First-principles data

crystal & space group & system & method & remark & result \\
\hline
ordered Ga$_{0.25}$Al$_{0.75}$P & #215 & Si dopant on a P site (SiP), an ordered alloy, in the growth that favours it most, with chemical potentials relative to the elements of 0 eV for Si and -1.05 eV for P & r2SCAN with HSE06 band edges & not checked against measurements & defect formation energy at the valence band maximum (q = +3) 2.12 eV; defect formation energy at the valence band maximum (q = +1) 1.54 eV; defect formation energy at the valence band maximum (q = 0) 1.79 eV; defect formation energy at the valence band maximum (q = -1) 2.53 eV; defect formation energy at mid-gap 1.38 eV \\
B-Nb$_{2}$O$_{5}$ & - & Sr dopant on a Nb site (SrNb), with the pure elements as reservoirs & HSE06 & a hybrid suits this metal reservoir poorly; not checked against measurements & defect formation energy at the valence band maximum (q = -3) 11.23 eV \\
α-quartz GeO$_{2}$ & #152 & Ag interstitial (Ag$_\text{i}$), in the growth that favours it most, with chemical potentials relative to the elements of 0 eV for Ag & r2SCAN with HSE06 band edges & a lower state may be missing; an unsure finite-size correction; not checked against measurements & defect formation energy at the valence band maximum (q = +3) -3.02 eV; defect formation energy at the valence band maximum (q = +2) -3.10 eV \\
ordered GeSe$_{0.75}$S$_{0.25}$ & #2 & B dopant on a S site (BS), an ordered alloy, with the pure elements as reservoirs & HSE06 & not checked against measurements & defect formation energy at the valence band maximum (q = +3) 3.23 eV \\
stibnite Sb$_{2}$S$_{3}$ & - & As interstitial (As$_\text{i}$), in the growth that favours it most, with chemical potentials relative to the elements of 0 eV for As & r2SCAN+rVV10 with HSE06 band edges & a lower state may be missing; not checked against measurements & defect formation energy at the valence band maximum (q = +4) -1.29 eV; defect formation energy at the valence band maximum (q = +3) -1.32 eV; defect formation energy at the valence band maximum (q = +2) -0.21 eV; defect formation energy at the valence band maximum (q = +1) 0.47 eV; defect formation energy at the valence band maximum (q = 0) 1.85 eV; defect formation energy at the valence band maximum (q = -1) 2.68 eV \\
C-type Dy$_{2}$O$_{3}$ & - & Nb dopant on a Dy site (NbDy), on the 8a site with 6 O neighbours at a mean 2.28 Å, in the growth that favours it most, with chemical potentials relative to the elements of 0 eV for Nb and -2.79 eV for Dy & r2SCAN with HSE06 band edges & the guest's 4f shell is frozen; not checked against measurements & defect formation energy at the valence band maximum (q = +2) -6.67 eV; defect formation energy at the valence band maximum (q = +1) -3.02 eV; defect formation energy at the valence band maximum (q = 0) 1.50 eV; defect formation energy at the valence band maximum (q = -1) 6.49 eV; defect formation energy at the valence band maximum (q = -2) 12.14 eV; defect formation energy at mid-gap -1.22 eV \\
alpha-Sb$_{2}$Te$_{3}$ & - & Ta interstitial (Ta$_\text{i}$), in the growth that favours it most, with chemical potentials relative to the elements of -0.84 eV for Ta & r2SCAN+rVV10 with HSE06 band edges & an unsure finite-size correction; a lower state may be missing; not checked against measurements & defect formation energy at the valence band maximum (q = +5) 2.15 eV; defect formation energy at the valence band maximum (q = +4) 2.19 eV \\
B$_{4}$C & #8 & Bi dopant on a C site (BiC), on the 2a site with 6 B neighbours at a mean 1.74 Å, in the growth that favours it most, with chemical potentials relative to the elements of 0 eV for Bi and -0.55 eV for C & r2SCAN with HSE06 band edges & not converged with the cell's size; not checked against measurements & defect formation energy at the valence band maximum (q = +1) 6.12 eV; defect formation energy at the valence band maximum (q = 0) 9.27 eV; defect formation energy at the valence band maximum (q = -1) 11.90 eV; defect formation energy at the valence band maximum (q = -2) 15.82 eV; defect formation energy at the valence band maximum (q = -3) 20.02 eV; defect formation energy at mid-gap 8.01 eV \\